Computed values

interstitial-type H defect near the boundary of non-crystalline HfO2 on non-crystalline SiO2, amorphous HfO2 layer, 4.0 Å away from interface 1, bonded to 1 oxygen when the charge is +2 and to 3 hafnium when it is -1; HSE06 (remark: one site in one model; a metastable level; the H stays a proton, with its electrons on the stack's own atoms; its depth differs with its charge; this method missed its lab check; includes rebonding); Franck–Condon (vertical) transition level from charge -1 to 0, above E_v of a-HfO2 0.36 eV; energy gained by relaxing the defect in charge state 0 from the geometry of charge state -1 2.04 eV; mass-weighted atomic displacement on charge capture or emission, ΔQ (0/-1) 16.8 amu^½ Å
an O vacancy near the interface of amorphous HfO2 on amorphous Al2O3, 0.1 Å into the amorphous Al2O3 from interface 1, at a site bonded to 1 Al + 2 Hf; HSE06 (remark: one site in one model; a metastable level; the glass itself may hold the carrier; this method missed its lab check); Franck–Condon (vertical) transition level from charge 0 to -1, above E_v of a-HfO2 5.64 eV; energy gained by relaxing the defect in charge state -1 from the geometry of charge state 0 0.75 eV; Franck–Condon (vertical) transition level from charge -1 to 0, above E_v of a-HfO2 3.80 eV; energy gained by relaxing the defect in charge state 0 from the geometry of charge state -1 1.08 eV; mass-weighted atomic displacement on charge capture or emission, ΔQ (0/-1) 4.2 amu^½ Å